Simulation summary

Q: What does r2SCAN molecular dynamics give for a recoiling Al atom in cubic AlSb (aluminum antimonide) (F-43m) (primary knock-on atom with 4 bonds to Sb, initial kinetic energy 9.95 eV, directed along [-1 1 0.2], 43° from head-on with a bonded neighbor, aimed 0.6 Å wide of the Al atom 4.3 Å ahead, one 144-atom simulation at 0 K)?
A: The final number of aluminum vacancies (V_Al) is 1, the final number of antimony vacancies (V_Sb) is 0.00, the number of surviving interstitials, off-site atoms and antisites is 1, the N_repl (same-species replacements) is 0.00 and the distance between the initial and final positions of the primary knock-on atom (PKA) is 5.2 Å.